{"formula": "SnZrTiS₆", "case": "two-dimensional structure", "xc": "DFT-PBEsol", "electron affinity [eV]": 5.99}
{"formula": "SnGeS2Se2", "case": "sheet", "xc": "HSEsol", "electron affinity [eV]": 5.60}
{"formula": "ordered GeSe₀.₅Te₀.₅", "case": "two-dimensional structure, +2% in-plane biaxial strain", "xc": "rev-vdW-DF2", "electron affinity [eV]": 3.95}
{"formula": "GaS", "case": "two-dimensional structure", "xc": "DFT-PBEsol", "electron affinity [eV]": 3.80}
{"formula": "SrBiO₂F", "case": "two-dimensional structure", "xc": "HSE06@PBE", "electron affinity [eV]": 3.21}
{"formula": "ordered W₀.₅Mo₀.₅O₃", "case": "two-dimensional structure, -1.2% uniaxial strain along the shortest lattice vector", "xc": "DFT-PBE", "remark": "doubtful", "electron affinity [eV]": 6.81}
{"formula": "Sb₂SeTe₂", "case": "two-dimensional structure, +2.4% in-plane biaxial strain", "xc": "HSE06@PBE", "remark": "doubtful", "electron affinity [eV]": 4.23}
{"formula": "ordered WS₁.₅Se₀.₅", "case": "two-dimensional structure, +1.5% uniaxial strain along the shortest lattice vector", "xc": "PW91", "remark": "doubtful", "electron affinity [eV]": 3.64}
{"formula": "VSSe", "case": "two-dimensional structure", "xc": "DFT-r2SCAN", "electron affinity [eV]": 5.47}
{"formula": "GaTe", "case": "two-dimensional structure", "xc": "DFT-PBEsol", "electron affinity [eV]": 3.96}
{"formula": "GaCl₃", "case": "two-dimensional structure", "xc": "DFT-r2SCAN", "electron affinity [eV]": 3.78}
{"formula": "Re₃Te₂Se₂Br", "case": "two-dimensional structure", "xc": "HSE06@PBE", "electron affinity [eV]": 4.75}